When Bi3AlSi6O18 (space group #143) is calculated with r2SCANh, the calculated band gap is 5.19 eV.

We ran r2SCAN meta-GGA on the (101) surface of Rh3Sn4 (space group Pnma) and found that its surface energy σ is 0.93 J/m^2.

We ran r2SCAN meta-GGA on the (201) surface of V6NiSi (space group Pm-3) and found that its surface energy σ is 2.70 J/m^2.

We ran r2SCAN meta-GGA on Pd42B18S (space group #143) (spin polarisation off) and found that its formation energy from the elements is -0.23 eV/atom.